HSE06 run on ordered Zr0.25Ti0.75O2 in #8 finished: energy of mixing from TiO2 and ZrO2 in the C2/m structure = 16.28 meV/atom